Calculated properties

With HSE06, we obtain for Ni8LaP2 (space group C2/m) a density of states within about 0.4 eV of the Fermi level of 0.429 states/eV per atom.

Calculations on RuRh2Pt (space group P4mm) with TM yield a density of states within about 0.2 eV of the Fermi level of 1.186 states/eV per atom and a mean Fermi velocity of 4.350 10⁵ m/s.

Calculations on a neutral sulfur vacancy in AlAuS2 (space group P2/c) (32-atom cell) with HSE06 yield a theoretical widest gap near the Fermi level of 1.939 eV and a theoretical gap between filled and empty levels of 1.939 eV.

Calculations on a neutral gallium-on-antimony antisite in ordered GaAs0.8Sb0.2 (space group I-4) (40-atom cell, from the pure elements) with PBEsol (remark: doubtful) yield a formation energy of 1.32 eV.

Calculations on BiSrLi (100) (space group Pnma) (4.0 Å film) with HSE06 (remark: doubtful: the cells may differ in a second way, such as a distortion that only some of them made, so their differences needn't come from the stated change) yield a theoretical smallest direct gap of 1.274 eV.

Calculations on Al2IrRu3Ti2 (space group P4/mmm) with HSE06 yield a density of states within about 0.4 eV of the Fermi level of 0.227 states/eV per atom.

With PBEsol, we obtain for In4IrLa (001) (space group Pmma) (7.4 Å film) a work function of 3.52 eV.

Calculations on a neutral lanthanum interstitial in La8As5S3 (space group R-3m) (32-atom cell, from the pure elements) with HSE06 (remark: doubtful: it includes the strain energy of another functional's geometry) yield a formation energy of 4.23 eV.

Calculations on a film, in (101) orientation, of Ga2PdSc3 (about 9 Å thick ({310} on the underlying cubic axes), with In for the outermost Ga) with HSE06 yield a density of states within about 0.2 eV of the Fermi level of 0.575 states/eV per atom.

With PET-OMat-S (machine-learned potential), we obtain for TiNb2Mo (space group F-43m) (remark: without LO-TO splitting) a highest zone-center phonon of 234 cm⁻¹.

With r2SCAN, we obtain for Ga3Sr2 (space group C2/c) a density of states within about 0.4 eV of the Fermi level of 0.534 states/eV per atom.

With PBEsol, we obtain for Pd7Fe2 (010) (space group Fmmm) (11.3 Å film) a density of states within about 0.2 eV of the Fermi level of 0.907 states/eV per atom, a spin polarisation near the Fermi level of -44.28 % and a largest spin moment on one atom of 3.260 μB.